Calculated properties

According to transition-state theory on HSE06-D3(BJ)//r2SCAN+rVV10, the etch step (*O)3Si(OH) + HCOOH(g) → (*O)2Si(OCHO)(OH) + *OH (HCOOH breaking the Si-O back bond) on α-cristobalite SiO2(101) with 4.9 single silanols per nm² (1.63 nm² cell) (remark: r2SCAN+rVV10 missed its lab check on barriers) has a log10 of the rate of crossing the barrier in s⁻¹ (from the gas at 1 Torr, per free site, 250 °C) of -8.6, a log10 of the rate of crossing the barrier in s⁻¹ (from the gas at 1 Torr, per free site, 600 °C) of -4.9, a log10 of the rate constant of crossing the barrier in s⁻¹ (from the adsorbed state, 25 °C) of -16.3, a log10 of the rate constant of crossing the barrier in s⁻¹ (from the adsorbed state, 250 °C) of -4.2 and a log10 of the rate constant of crossing the barrier in s⁻¹ (from the adsorbed state, 600 °C) of 2.3. According to r2SCAN+rVV10//rev-vdW-DF2, SiHCl2* dissociation to SiHCl* + Cl* on Si-terminated PtSi(011) (cell axes ordered b < a < c) (remark: not checked against measurements) has a reaction energy (each species adsorbed separately) of -0.33 eV. At the r2SCAN ΔSCF on r2SCAN+rVV10 geometries level, a C atom (bonded to H, C and N; one of 2 alike) of intact adsorbed 1,3-dimethylimidazol-2-ylidene on hydroxylated m-HfO2(-111) with terminal and bridging OH coverages of 2.3 and 2.3 nm⁻² (surface concentration Γ = 0.76 nm⁻²) (remark: not checked against measurements) shows a core-level C 1s binding-energy shift (relative to C bonded to H, C and N in gaseous IMe) of 0.40 eV, an initial-state part of the C 1s shift (relative to C bonded to H, C and N in gaseous IMe) of 1.40 eV and a final-state (screening) part of the C 1s shift (relative to C bonded to H, C and N in gaseous IMe) of -1.00 eV. At the rev-vdW-DF2 with HSE06 band edges level, an Ir atom occupying a Sn lattice site (IrSn) in rutile O2Sn (μi = μi(pure element) for every species) (remark: not checked against measurements) shows a formation energy with Fermi level in mid gap of 2.44 eV and a most stable charge with Fermi level in mid gap of 1 e. At the LAK on r2SCAN geometries level, an O atom (bonded to 1 In and 2 Ga; to 2 In and 1 Ga without the defect; 3.79 Å from the defect) at an O vacancy holding one H (charge +1; as H on metal; the missing O was bonded to 1 In, 1 Ga and 2 Zn; nearest metals Zn at 1.9 Å, Zn at 2.0 Å, Ga at 2.9 Å, Ga at 3.0 Å and In at 3.7 Å) in amorphous indium gallium zinc oxide with an atomic ratio of In:Ga:Zn = 4:2:3 (remark: such values missed their lab check; a learned potential made the glass; includes a lasting rearrangement of the glass) shows a quadrupole coupling C_Q of ¹⁷O of 3.88 MHz. At the r2SCAN meta-GGA level, substitutional Zr on the Ta site in amorphous TaN (site-averaged) (remark: not checked against measurements; a learned potential made the glass) shows a substitution energy (against bulk Zr and bulk Ta) of -1.02 eV. At the RPBE-D3//r2SCAN+rVV10 level, ZnEt2 adsorbed on bare α-MoO3(010) (molecular adsorption, coverage 0.77 nm⁻²) (remark: not checked against measurements; the program warned about an electronic state; the gap nearly closes, so it's sensitive to the cell and method; at best metastable, as a reacted form is lower in r2SCAN+rVV10) shows an adsorption energy (negative if bound) of -0.56 eV. According to ωB97M-V/SMD//B3LYP-D4, transition state 3 of the SiH2(GeH3)-GeH3 + HF2⁻ reaction in water (Si–Ge scission pathway, cluster model of SiGe) (3 further explicit waters, etchant at 1 mol/L, associative path; at this point: Si-F forms and H transfer) has an intrinsic atomic orbital charge on the central Si of 0.94 e, an intrinsic atomic orbital charge on the leaving Ge of -0.38 e and a Si-F Wiberg bond order (forming bond) of 0.14. According to rev-vdW-DF2//r2SCAN+rVV10, the reaction Cl* + H* → HCl(g) (recombinative desorption) with one atom from each of two neighbouring top atoms that aren't dimerised (SiH-Cl and SiH-H) on otherwise H-covered Si (001)-2×1 surface with +1.5% in-plane lattice strain (cell cross-section 2.44 nm² parallel to the surface) (remark: r2SCAN+rVV10 missed its lab check on barriers; a lower path may exist) has an activation barrier of 1.99 eV and a reverse barrier (from the adsorbed products) of 1.20 eV. At the RPBE//rev-vdW-DF2 level, the elementary step CH3CH* + * → CH3C* + H* on Ru(10-11) shows an activation barrier from the adsorbed reactant of 0.07 eV. At the r2SCAN+rVV10 level, clean C54-TiSi2(001) with adsorbed Si2Cl6 (molecular adsorption, coverage 0.64 nm⁻²) (remark: partly dissociated, with a bond stretched by over 18%; the thin slab distorts; the surface is metastable, as it has a lower form; at best metastable, as a reacted form is lower in r2SCAN+rVV10; a bond of the surface opens) shows a shortest bond from adsorbate Cl to surface Ti of 2.41 Å, a shortest bond from adsorbate Si to surface Si of 2.39 Å, a largest change in Si-Cl bond length on adsorption of 0.420 Å and a largest change in Si-Si bond length on adsorption of 0.117 Å. At the rev-vdW-DF2 level, the reaction SiHF2* → SiHF* + F* on Mo(321) shows a F-Si distance in the transition state (breaking bond) of 2.35 Å, a magnitude of the transition state's imaginary frequency (rigid slab) of 161 cm-1, a net Bader charge on the adsorbate in the transition state of -0.99 e and a zero-point correction to the forward barrier of -0.04 eV.